First-principles data

Calculations on the reaction O-Pd(acac)* + H2 → O-PdH* + Hacac (co-reactant's ligand exchange; following O-H* + Pd(acac)2 → O-Pd(acac)* + Hacac; the grafted Pd is bonded to one O and one OH of the surface) on α-cristobalite SiO₂(101) at a hydroxyl coverage of 4.9 nm⁻² (one OH per silanol Si) (A_cell = 1.63 nm²) with rev-vdW-DF2//r2SCAN+rVV10 (remark: not checked against measurements) yield an energy of adsorption of the unreacted species (exothermic taken as negative) of -0.09 eV, a ΔE from infinitely separated reactants to infinitely separated products of 1.14 eV, a ΔE_rxn from separated reactants to products still adsorbed on the surface of 0.21 eV and a desorption energy E_des of the gaseous product of 0.93 eV.
Calculations on a Zn atom (neighbours O at 1.92, 1.95 and 1.99 Å; H at 1.63 Å; nearest metal Zn at 2.80 Å; 1.63 Å from the defect) at an O vacancy holding one H (charge -1; as H on metal; the missing O was bonded to 4 Zn; nearest metals Zn at 1.8 Å, Zn at 1.8 Å, Zn at 2.0 Å, Zn at 2.1 Å and Zn at 2.9 Å) in a-InZnO (In:Zn = 1:2) with LAK ΔSCF on r2SCAN geometries (remark: not checked against measurements; a learned potential made the glass; it may ionize in a larger cell; metals trap two of the electrons, and in HSE06 such forms are almost never as stable as charge +1; without the cell's charged background, about 0.2 eV higher per unit of positive charge) yield a zinc 2p core-level binding energy minus its mean value in the film without defects of 0.05 eV.